DFT results

Calculations on RbKH<sub>2</sub>I<sub>4</sub> (I422) with GGA-PBEsol yield a formation enthalpy of -0.93 eV atom⁻¹.

Calculations on Ti<sub>5</sub>V<sub>3</sub>Al<sub>2</sub>N<sub>6</sub> (P3m1) with r²SCAN yield a formation enthalpy of -1.42 eV atom⁻¹.